Simulation summary

RPBE//rev-vdW-DF2 run on dissociation of adsorbed SiN into adsorbed N and Si on Ru(0001) finished: energy barrier for the surface reaction from the adsorbed initial state = 0.34 eV
r2SCAN+rVV10//rev-vdW-DF2 run on reaction Mo(PhEt)* → Mo(cyclo[C(CHCH3)CHCHCHCHCH])* + H* on Mo(321), PhEt: ethylbenzene (remark: the same calculation in rev-vdW-DF2 missed its lab check; the barrier may be too low, as DFT didn't follow the whole path) finished: energy barrier for the surface reaction from the adsorbed initial state = 0.43 eV